{"compound": "rhombohedral ordered LiTa₀.₅Nb₀.₅O₃", "space_group": "R3", "system": "biaxially strained by -1.5% in the (0001) plane", "method": "PBE", "computed E_gap [eV]": 4.09}
{"compound": "Ta2TiC2Si", "space_group": "I4mm", "method": "MACE-MPA-0 (machine-learned potential)", "softest optical mode frequency at q = 0 (negative if unstable) [1/cm]": 71.38}
{"compound": "AgBiO3", "space_group": "R-3", "system": "-0.8% biaxial strain in the (0001) plane", "method": "PBEsol", "length of lattice vector a [Å]": 5.657, "lattice constant c [Å]": 15.56, "D_calc [g/cm^3]": 8.427, "average nearest-neighbor distance ⟨dNN⟩ [Å]": 2.167, "minimum first-shell coordination distance d_min of Bi [Å]": 2.135, "distance from Bi to its farthest first-shell neighbor [Å]": 2.192, "expt.": "unstrained AgBiO3 (ilmenite-type, R-3): a = 5.641, c = 16.118 Å (296 K, neutron powder diffraction), density = 8.18 g/cm³ (296 K, from unit cell, neutron powder diffraction)"}
{"compound": "tetragonal ordered CdSe₀.₅Te₀.₅", "space_group": "P4̄m2", "method": "bond-order (force field)", "relative total energy (R3m phase taken as zero) [meV atom⁻¹]": -8.98}